AlCo₃ [Pm-3m, no. 221], +3% (001) biaxial strain, out-of-plane dimension fixed / SCAN / calculated band gap Eg 0.00 eV
MoRu [P-3m1] / HSEsol / calculated band gap Eg 0.00 eV [experimental value: Mo0.5Ru0.5 (alloy): band gap = 0 eV (a metal, no gap)]
Hg₂MgTe₆Zn₃ [P3m1, no. 156] / evGW0@PBEsol / calculated band gap Eg 1.07 eV
In5Al3P4Sb4 [R3m], +1.6% biaxial strain in the (0001) plane, other dimensions held / DFT (r2SCAN) / calculated band gap Eg 0.00 eV
InOSe₂Y [P4/nmm, no. 129] / hybrid DFT (HSE06) / calculated band gap Eg 1.64 eV
MgO₆V₂Zn [Amm2, no. 38], UUD spin structure / PBEsol+U / calculated band gap Eg 2.25 eV
Ba₂Pd₂S₃Se [P-1, no. 2] / DFT (r2SCAN) / calculated band gap Eg 0.47 eV
W2Mo2Se3Te5 [Cm], at 8 GPa / r2SCAN+rVV10 / calculated band gap Eg 0.52 eV
Ca₆Cr₂O [Fm-3m, no. 225] / hybrid DFT (HSE06) (remark: not the ground state) / calculated band gap Eg 0.00 eV
FeH₆Mg₂ [Fm-3m, no. 225] / PBE0 / calculated band gap Eg 4.65 eV
Y2ScBN4 [I-4m2] / hybrid DFT (HSE06) / calculated band gap Eg 0.56 eV
C₁₄H₁₀N₄O₄ [P-1, no. 2], uniaxial strain ∥ [100]: -2.4% / HSE06+D3(BJ) / calculated band gap Eg 4.20 eV